Simulation summary

When B3N4Sc (P-6m2) (fixed AlB3N4 cell) is calculated with LDA, the electronic DOS in a window of about ±0.2 eV centered on the Fermi energy is 0.145 states/eV per atom.